Simulation summary

Q: What does scalar-relativistic r2SCAN give for a pair of neutral Na and Cs atoms in vacuum (lowest electronic state found, classical scattering, repulsive part of the potential, Cs projectile on a stationary Na target, lab-frame energy) (remark: not checked against measurements)?
A: The elastic stopping cross section at 678 eV is 677 eV Å², the elastic stopping cross section at 2034 eV is 1160 eV Å² and the elastic stopping cross section at 6781 eV is 1930 eV Å².

Task: estimate the scalar-relativistic r2SCAN result for an isolated pair of neutral Ga and Hg atoms (lowest electronic state found, classical scattering by the repulsive part of the potential, Ga striking Hg at rest, by laboratory energy) (remark: not checked against measurements).
Answer: elastic stopping cross section at 135 eV 248 eV Å², elastic stopping cross section at 404 eV 483 eV Å², elastic stopping cross section at 1348 eV 903 eV Å² and elastic stopping cross section at 4043 eV 1500 eV Å²

Q: What does scalar-relativistic r2SCAN give for an isolated pair of neutral Li and Ne atoms (lowest electronic state found, classical scattering by the repulsive part of the potential, Ne striking Li at rest, by laboratory energy) (remark: not checked against measurements)?
A: The elastic stopping cross section at 391 eV is 174 eV Å², the elastic stopping cross section at 1172 eV is 208 eV Å², the elastic stopping cross section at 3908 eV is 224 eV Å² and the elastic stopping cross section at 11723 eV is 203 eV Å².

Task: estimate the scalar-relativistic r2SCAN result for a pair of neutral Sc and I atoms in vacuum (lowest electronic state found, classical scattering, repulsive part of the potential, I projectile on a stationary Sc target, lab-frame energy) (remark: not checked against measurements).
Answer: elastic stopping cross section at 382 eV 734 eV Å², elastic stopping cross section at 1147 eV 1310 eV Å², elastic stopping cross section at 3823 eV 2180 eV Å² and elastic stopping cross section at 11469 eV 3290 eV Å²

Q: What does scalar-relativistic r2SCAN give for an isolated pair of neutral Cr and Re atoms (lowest electronic state found, classical scattering by the repulsive part of the potential, Re striking Cr at rest, by laboratory energy) (remark: not checked against measurements)?
A: The elastic stopping cross section at 458 eV is 600 eV Å², the elastic stopping cross section at 1374 eV is 1210 eV Å², the elastic stopping cross section at 4581 eV is 2370 eV Å² and the elastic stopping cross section at 13744 eV is 3920 eV Å².

Task: estimate the scalar-relativistic r2SCAN result for a pair of neutral F and Na atoms in vacuum (lowest electronic state found, classical scattering, repulsive part of the potential, F projectile on a stationary Na target, lab-frame energy) (remark: not checked against measurements).
Answer: elastic stopping cross section at 183 eV 171 eV Å², elastic stopping cross section at 548 eV 253 eV Å², elastic stopping cross section at 1826 eV 368 eV Å² and elastic stopping cross section at 5479 eV 425 eV Å²

Q: What does scalar-relativistic r2SCAN give for a pair of neutral Cr and Xe atoms in vacuum (lowest electronic state found, classical scattering, repulsive part of the potential, Cr projectile on a stationary Xe target, lab-frame energy) (remark: not checked against measurements)?
A: The elastic stopping cross section at 140 eV is 271 eV Å², the elastic stopping cross section at 419 eV is 494 eV Å², the elastic stopping cross section at 1396 eV is 853 eV Å² and the elastic stopping cross section at 4188 eV is 1330 eV Å².

Task: estimate the scalar-relativistic r2SCAN result for a pair of neutral Ni and Os atoms in vacuum (lowest electronic state found, classical scattering, repulsive part of the potential, Os projectile on a stationary Ni target, lab-frame energy) (remark: not checked against measurements).
Answer: elastic stopping cross section at 424 eV 620 eV Å², elastic stopping cross section at 1272 eV 1230 eV Å², elastic stopping cross section at 4241 eV 2410 eV Å² and elastic stopping cross section at 12723 eV 4100 eV Å²

Task: estimate the scalar-relativistic r2SCAN result for a pair of neutral Ca and Y atoms in vacuum (lowest electronic state found, classical scattering, repulsive part of the potential, Ca projectile on a stationary Y target, lab-frame energy) (remark: not checked against measurements).
Answer: elastic stopping cross section at 145 eV 268 eV Å², elastic stopping cross section at 435 eV 474 eV Å², elastic stopping cross section at 1451 eV 793 eV Å² and elastic stopping cross section at 4352 eV 1140 eV Å²

Q: What does scalar-relativistic r2SCAN give for a pair of neutral Ir and Pb atoms in vacuum (lowest electronic state found, classical scattering, repulsive part of the potential, Pb projectile on a stationary Ir target, lab-frame energy) (remark: not checked against measurements)?
A: The elastic stopping cross section at 208 eV is 625 eV Å², the elastic stopping cross section at 623 eV is 1250 eV Å², the elastic stopping cross section at 2078 eV is 2470 eV Å² and the elastic stopping cross section at 6234 eV is 4290 eV Å².

Q: What does scalar-relativistic r2SCAN give for a pair of neutral As and Bi atoms in vacuum (lowest electronic state found, classical scattering, repulsive part of the potential, Bi projectile on a stationary As target, lab-frame energy) (remark: not checked against measurements)?
A: The elastic stopping cross section at 379 eV is 757 eV Å², the elastic stopping cross section at 1137 eV is 1470 eV Å², the elastic stopping cross section at 3789 eV is 2800 eV Å² and the elastic stopping cross section at 11368 eV is 4590 eV Å².

Q: What does scalar-relativistic r2SCAN give for a pair of neutral H and As atoms in vacuum (lowest electronic state found, classical scattering, repulsive part of the potential, H projectile on a stationary As target, lab-frame energy) (remark: not checked against measurements)?
A: The elastic stopping cross section at 101 eV is 2.34 eV Å², the elastic stopping cross section at 304 eV is 3.04 eV Å², the elastic stopping cross section at 1013 eV is 3.59 eV Å² and the elastic stopping cross section at 3040 eV is 3.40 eV Å².